Computed values

Ge2SiC (11-20) (P3m1), film 8.8 angstroms in thickness by DFT (LDA) → density of states within about 0.2 eV of the Fermi level 0.097 states/eV per atom
MoGeSi (I4mm) by DFT-PBE → density of states within about 0.2 eV of the Fermi level 0.120 states/eV per atom
rock-salt lutetium bismuthide (001) (Fm-3m), film 15.6 angstroms in thickness by DFT-PBE → density of states within about 0.2 eV of the Fermi level 0.134 states/eV per atom
Pt3Mn, (111)-oriented slab, ~9 Å thick, outermost Mn replaced by Ta by DFT-PBE (remark: doubtful) → density of states within about 0.2 eV of the Fermi level 0.821 states/eV per atom
Ni2KS2 (101) (I4/mmm), film 11.0 angstroms in thickness by DFT-PBE → density of states within about 0.2 eV of the Fermi level 0.999 states/eV per atom, spin polarisation near the Fermi level -23.52 %, largest spin moment on one atom 0.565 μB
NbSiAs (100) (P4/nmm), film 8.7 angstroms in thickness by DFT-PBE → density of states within about 0.2 eV of the Fermi level 0.477 states/eV per atom
NbZr2HfN4 (11-20) (P-6m2), film 4.6 angstroms in thickness by DFT-PBEsol → density of states within about 0.2 eV of the Fermi level 0.752 states/eV per atom
gallium-I (010), film 15.3 angstroms in thickness by DFT-PBE → density of states within about 0.2 eV of the Fermi level 0.475 states/eV per atom